DFT results

According to r²SCAN+rVV10, the reaction Zn-O + H2O → Zn-OH + H-O of one molecule with one Zn-O bond in non-crystalline ZnSnO3 (one 2.01 Å bond, chosen for its low-lying saddle point, between the attacked Zn (bonded to 4 O) and the leaving O (bonded to 2 Sn and 1 Zn, at 98° and 132° to the bond)) (remark: barely checked against measurements; a learned potential made the glass; other bonds change too; probably about 0.2 eV too low, to judge by coupled cluster on molecules; the search is unsure in glasses with a metal; includes a lasting rearrangement of the glass) has a relative TS energy ΔETS (w.r.t. the gas-phase reactant and guest-free glass) of -0.07 eV.

According to HSE06, a defect pair of nitrogen on the oxygen site and phosphorus on the silicon site in hafnon (hafnium silicate) (charge +1, spin 1/2, about Cs symmetry, nucleus: P with 3 O at 1.54 Å and 1 N at 1.63 Å, part of the defect, 1.63 Å from the atom with the most spin) has an integrated spin magnetization in the atom's Voronoi volume of 0.014 electrons, a s contribution to the site's PAW-sphere spin magnetisation of -0.004 electrons, a site-projected net spin of p character (PAW sphere) of -0.009 electrons and a d-orbital spin population in the atom's PAW sphere of 0.016 electrons.

According to ωB97X-D3(BJ), the formation of Nb(CH2)(CH3)2Cl2 and NH3 from Nb(CH3)3Cl2 and NH2 via gas-phase abstraction has an entropy of the doublet transition state relative to the separated reactants at 298 K and 1 bar of -130.1 J/(mol K) and a zero-point vibrational energy contribution to the enthalpy of activation from separated reactants along the doublet path of -0.5 kJ mol⁻¹.

At the optB88-vdW//rev-vdW-DF2 level, dissociation of adsorbed SiH2I2 into SiHI2* and H* on the Co/Si-terminated (100) surface of CoSi at an EtCp precoverage of 1.9 nm⁻² (1.56 nm² surface supercell) (remark: the same calculation in rev-vdW-DF2 missed its lab check on clean surfaces' barriers; the clean surface's cell may differ in width; the clean surface's value is doubtful) shows a ΔEa,app (covered − clean), with gas-phase reference states of -0.29 eV.

At the LAK on r²SCAN geometries level, an O atom (bonded to 1 In and 2 Zn at 1.93 to 2.09 Å) in amorphous indium zinc oxide with an atomic In:Zn ratio of 1:3 (melt-quench model no. 7, without defects) (remark: such values missed their lab check; a learned potential made the glass) shows a C_Q (e²qQ/h) of ¹⁷O of -3.31 MHz.

At the HISS level, interstitial H in amorphous In-Si-O with an In/Si atomic ratio of 14/1 (152-atom supercell, sample 5) (remark: a learned potential made the glass; not checked against measurements) shows a (+1/-1) transition level below the conduction band minimum (most stable site for each charge state, hydride only for charge -1) of -1.18 eV and a +1/-1 transition level depth below the conduction band edge, from the global-minimum site of each charge state of -0.83 eV.

At the harmonic transition-state theory on RPBE//rev-vdW-DF2 level, the N2H4* → 2 NH2* step on Ru(0001) bearing an adlayer of 5.9 C2H5/nm² (1.02 nm² surface supercell) (remark: the reactant is unbound in this method, so this means little) shows a log10 k_fwd (s⁻¹) at 200 °C of 10.0, a log10 k_fwd (s⁻¹) at 300 °C of 10.6 and a log10 k_fwd (s⁻¹) at 400 °C of 11.0.

According to r²SCAN+rVV10//rev-vdW-DF2, the dissociation of adsorbed H2O into adsorbed OH and H on Rh(211) at an EtCp precoverage of 1.7 nm⁻² (1.78 nm² surface supercell) (remark: the same calculation in rev-vdW-DF2 missed its lab check on clean surfaces' barriers; the slab's lower magnetic state isn't used) has an ETS − EIS, with the adsorbed reactant as initial state of 0.71 eV and a transition-state energy relative to the separately adsorbed products of 1.29 eV.

According to r²SCAN+rVV10, the etch step CH2F2(g) → CH2F (on 1 O and 1 Sr) + F (on 2 Sr), with the surface's Ti-O and Sr-O parted (CH2F2 breaking its C-F bond) on tetragonal SrTiO3(001) exposing a bare SrO surface plane (surface unit cell of 1.21 nm²) has an interatomic F-C distance in the activated complex (bond cleaved by the reaction) of 1.66 Å and a lower bound on the imaginary-mode wavenumber of the transition state of 457 1/cm.

According to r²SCAN+rVV10, sodium-doped HfO2, antipolar orthorhombic phase (Pbca), 6.25% of cation sites doped, 4.69% of oxygen sites vacant as compensation (cell and ions relaxed to zero stress, single Hf30Na2O61 SQS cell) has a crystal volume per cation-sublattice site of 33.13 Å^3.

At the DD-r²SCAN level, vanadium on the yttrium site in bixbyite yttria (6-coordinate Y site, mean Y–O bond length 2.28 Å, spin-only moments 1 μB (charge +3) and 0 μB (charge +2)) shows a ΔQ in the one-dimensional configuration coordinate diagram (+3/+2) of 3.17 amu^½ Å and a maximum displacement of any atom between the q = +3 and q = +2 geometries of 0.22 Å.

At the HSE06 on r²SCAN geometries level, an O atom (bonded to 2 Ga and 1 Zn; 3.55 Å from the defect) at an O vacancy holding one H (charge +1; as H on metal; the missing O was bonded to 1 Ga and 2 Zn; nearest metals Zn at 1.6 Å, Zn at 1.9 Å, Ga at 2.8 Å, Ga at 3.2 Å and Ga at 3.4 Å) in amorphous gallium zinc oxide with an atomic Ga:Zn ratio of 1:1 (remark: such values missed their lab check; a learned potential made the glass; includes a lasting rearrangement of the glass) shows a C_Q (e²qQ/h) of ¹⁷O of 6.31 MHz.

At the RPA+rSE@PBEsol//r²SCAN+rVV10 level, Mo(CO)6-adsorbed hydroxylated m-HfO2 (001) surface, 7.6 bridging OH groups/nm² (coverage 0.95 × 10¹⁴ cm⁻², molecular state) (remark: not checked against measurements) shows a ΔE_ads (negative means binding) of -0.71 eV.

At the r2SCAN level, an O atom (bonded to 1 In and 3 Zn; 3.03 Å from the defect) at an O vacancy holding two H (charge 0; as two H on metals; the missing O was bonded to 4 Zn; nearest metals Zn at 1.9 Å, Zn at 1.9 Å, Zn at 1.9 Å, Zn at 2.2 Å and Ga at 3.5 Å) in amorphous In-Ga-Zn oxide (In:Ga:Zn = 5:1:6) (remark: such values missed their lab check; a learned potential made the glass) shows a C_Q (e²qQ/h) of ¹⁷O of 1.71 MHz and an asymmetry parameter of the nuclear quadrupole interaction of 0.37.

According to r2SCAN, a Ga atom (neighbours O at 1.87, 1.87, 1.97 and 2.01 Å; H at 1.69 Å; nearest metal Ga at 3.19 Å; 1.69 Å from the defect) at an O vacancy with one H 4.2 Å away (charge -1; as H on metal; the missing O was bonded to 2 In and 2 Ga; the metals nearest to the vacant site are In at 1.6 Å, Zn at 1.8 Å, Ga at 1.9 Å, Ga at 3.1 Å and Ga at 3.6 Å) in a-In–Ga–Zn–O with cation ratio In:Ga:Zn = 2:3:1 (remark: such values missed their lab check; a learned potential made the glass; it may ionize in a larger cell; metals trap two of the electrons, and in HSE06 such forms are almost never as stable as charge +1) has a ⁷¹Ga quadrupole coupling C_Q (eQV_zz/h) of -7.8 MHz and an asymmetry parameter of the nuclear quadrupole interaction of 0.39.

According to r²SCAN+rVV10, monoclinic (P21/c) ZrO2 with Ge on 3.12% of the cation sites and Ti on 3.12% of the cation sites (stress-free, one quasi-random Zr30GeTiO64 cell) (remark: not checked against measurements) has a total energy difference with respect to the polar Pca2_1 polymorph of -32.6 meV per formula unit.

According to r²SCAN+rVV10, a shorted metal-ferroelectric-metal structure of Pca2_1 Hf0.5Zr0.5O2(001) with N-terminated TiN(111) as top and bottom electrodes (4 cation planes thick, ordered alloy, rock-salt TiN strained to fit the film, abrupt single-domain model, polarization counted from cubic fluorite, polarity named as it started, planes counted from the interface that the polarization points away from) (remark: not checked against measurements; the film didn't stay uniform, so its phase and any polarization are only the starting ones; an electrode reconstructed) has a PDOS of cation plane 1 at the Fermi level of 0.00016 per eV per cation, a PDOS of cation plane 2 at the Fermi level of 4.1e-05 per eV per cation, a PDOS of cation plane 3 at the Fermi level of 0.00029 per eV per cation and a PDOS of cation plane 4 at the Fermi level of 0.0048 per eV per cation.

According to r²SCAN with semicore states, a Zn atom (bonded to 4 O at 1.90 to 2.12 Å) in amorphous In-Zn oxide (In:Zn = 1:5) (defect-free, quenched sample 6) (remark: such values missed their lab check; a learned potential made the glass) has a ⁶⁷Zn quadrupole coupling constant (C_Q) of -26.1 MHz.

At the HSE06+D3(BJ)//r²SCAN+rVV10 level, a single Re adatom on a bare wurtzite ZnO (10-10) slab (unreacted with the surface) (remark: the same calculation in r2SCAN+rVV10 missed its lab check; rests on an intact structure that is metastable against reacting with the surface) shows an atomic binding energy to the surface, referenced to the atom in vacuum (positive if bound) of 1.97 eV.

According to DD-PBE0 on HSE06 geometries, tungsten on the gallium site in wurtzite gallium nitride (space group P6_3mc) (charge +1, spin 1, about C3v symmetry, nucleus: Ga with 4 N at 1.94 to 1.98 Å, 3.28 Å from the atom with the most spin, mean of 3 alike) has a ⁶⁹Ga nuclear quadrupole coupling eQV_zz/h of 10.3 MHz and an integrated spin magnetization in the atom's Voronoi volume of 0.015 electrons.

According to r2SCAN, P on Si's site next to interstitial F in zinc-blende SiGe (space group F-43m) (an ordered alloy, charge 0, Cs symmetry, local vibrational mode: the 2nd highest of 7, mostly of atoms other than the defect's F and P) has a harmonic frequency of 423 1/cm and a harmonic wavenumber for a supercell of 64 lattice sites with single-k-point sampling of 429 1/cm.

According to harmonic transition-state theory on optB88-vdW//rev-vdW-DF2, the loss of one H atom from adsorbed H2O2 to the Mo(110) surface, leaving OOH* and H*, at an oxygen precoverage of 10.7 atoms per nm² (1.12 nm² surface supercell) (remark: the same calculation in rev-vdW-DF2 missed its lab check on clean surfaces' barriers; the layer rearranges into a lower form than its reference; a bond is so stretched that an adsorbate may be little more than its pieces; a pose with a barely broken bond is lower; includes a transfer of charge that depends on the cell, and is probably overstated; an adsorbed state may be short-lived; the layer has a lower arrangement that the search missed; only an estimate, as no saddle converged) has a log10(k_rev/s⁻¹) at 300 °C, per site at unit coverages of -5.8.

According to PBEsol on HSE06 geometries, osmium on the indium site in bixbyite indium(III) oxide (charge +1, spin 1, on the In site with 6 O at a mean 2.18 Å, about Ci symmetry, nucleus: In with 6 O at 2.11 to 2.22 Å, 3.83 Å from the atom with the most spin, mean of 2 alike) (remark: rough, as it's sensitive to the k-mesh; the isotropic part lacks core polarization) has an isotropic part of the ¹¹⁵In hyperfine interaction of 30.6 MHz and an anisotropic ¹¹⁵In hyperfine interaction constant b (A∥ = a + 2b) of 1.61 MHz.

According to LAK on r²SCAN geometries, a Ga atom (neighbours O at 1.85, 1.85 and 1.88 Å; nearest metal Ga at 2.78 Å; 1.86 Å from the defect) with the most spin in its sphere at an O vacancy holding one H (charge 0; as H on metal; the missing O was bonded to 1 Ga and 2 Zn; nearest metals Zn at 1.8 Å, Ga at 1.9 Å, Zn at 2.0 Å, Zn at 2.7 Å and Zn at 3.3 Å) in amorphous InGaZnO4 (remark: a learned potential made the glass; it may ionize in a larger cell; this form is never the stable one in HSE06) has an atomic s spin population ρs in the PAW sphere of 0.132 electrons, a spin-up minus spin-down p occupancy of the atom's PAW sphere of 0.125 electrons and a d-projected spin population within the atomic PAW sphere of 0.003 electrons.

At the r2SCAN level, a Si vacancy near the interface of Si4O5N2 on Si(001) (3.4 Å into the Si from interface 1) (remark: one site in one model; shallow levels aren't counted; a nearby site is lower; a lower state of another sort isn't counted; a broken-symmetry spin state) shows an equilibrium charge state at EF = E_VBM of Si of 0.00 e and a most stable charge state for a Fermi level at the Si conduction-band edge of -1 e.

At the PBEsol ΔSCF on HSE06 geometries level, a Si atom (bonded to 4 N at 1.70 to 1.78 Å; 3.4 Å from the defect's centre; 3.2 Å into the amorphous Si3N4 from the interface at the N face (000-1) of GaN) at an N vacancy (charge +1; 4.0 Å into the amorphous Si3N4 from the interface at the N face (000-1) of GaN) in a stack of Si3N4 on polar GaN surfaces (remark: atoms' shifts narrowly missed their lab check; one small model of the interface; the frozen core made Si's shifts 12% too large in test molecules) shows a change in the same atom's Si 2p binding energy on introducing the defect of 0.94 eV, an initial-state part of the defect-induced Si 2p BE shift (same atom, with vs. without the defect) of 1.05 eV and a ΔEB^final(Si 2p), screening term only, vs. the same atom without the defect of -0.11 eV.

According to r2SCAN, a defect pair of aluminum on the silicon site and gallium on the silicon site in low quartz (silica) (energetically preferred configuration in each charge state) (remark: the pair may not be bound; not checked against measurements) has an algebraically smallest eigenvalue of Pij, the elastic dipole tensor, in the -2 charge state with EF at the valence-band edge (positive if the crystal expands) of 1.4 eV, a middle of the three eigenvalues of the elastic dipole P, charge state q = -2, Fermi level pinned at the VBM, P > 0 for expansion of 3.2 eV and a most positive principal value of the elastic dipole tensor for charge state -2, Fermi level pinned at the VBM (positive for an expansive defect) of 6.0 eV.

At the ωB97M-V/C-PCM//B3LYP-D4 level, aqueous H2O2 with HF oxidizing the Ge-Ge bond of the germanium model cluster GeH2(OH)-GeH3 (1 mol dm⁻³ preassociated etchant, 3 further water molecules treated explicitly, oxidation in more than one elementary step) (remark: this method missed its lab check; no saddle was found, so a constrained structure stands in for it) shows a Gibbs energy of activation for TS1 measured from the separated reactants (Ge-O formation and H transfer, 25 °C) of 78.9 kJ mol⁻¹.

At the BEEF-vdW on rescaled rev-vdW-DF2 geometries level, the Mo/Si-terminated tetragonal MoSi2(110) surface with one top-plane Si atom replaced by H (H at the side of the vacancy, vacancy formation included) (remark: the same calculation in rev-vdW-DF2 missed its lab check on pure metals) shows a substitutional formation energy of H on the Si site relative to ½ H2(g) and bulk Si of 0.96 eV and an E_segr from a like site at 4.5 Å depth to this site (negative if exothermic) of -1.54 eV.

According to DD-PBE0 on HSE06 geometries, W on Zr's site in monoclinic ZrO2 (space group P21/c) (charge -1, spin 3/2, about C1 symmetry, nucleus: W with 6 O at 2.03 to 2.23 Å, part of the defect and with the most spin) has an integrated spin magnetization in the atom's Voronoi volume of 2.207 electrons.

At the r²SCAN ΔSCF on r²SCAN+rVV10 geometries level, a surface N atom (bonded to 2 Si, and to N of the adsorbate; 0.3 Å below the adsorbate-free surface's top heavy atom) beside intact adsorbed N2O on bare β-Si3N4(0001) (coverage 0.67 per nm²) (remark: its lab check passed, but had no case like this; the surface is metastable, as it has a lower form) shows a N 1s core ionization energy (relative to the vacuum level of the surface with no adsorbate, calibrated using one experimental peak) of 404.87 eV, a ΔEB(N 1s) relative to the substrate line of 2.24 eV, a N 1s initial-state shift vs. the substrate line of 2.00 eV and a final-state (screening) contribution to the N 1s binding energy shift from the substrate line of 0.24 eV.

At the HSE06 on r²SCAN geometries level, an O atom (bonded to 2 In and 2 Zn; 2.86 Å from the defect) at an O vacancy holding two H (charge 0; as two H on metals; the missing O was bonded to 2 In and 2 Zn; nearest metals In at 2.1 Å, Zn at 2.2 Å, Zn at 2.4 Å, In at 2.8 Å and Zn at 3.0 Å) in amorphous indium zinc oxide with an atomic In:Zn ratio of 1:2 (remark: such values missed their lab check; a learned potential made the glass; includes a lasting rearrangement of the glass; the sign means little, as η is near 1) shows a C_Q (e²qQ/h) of ¹⁷O of 2.03 MHz.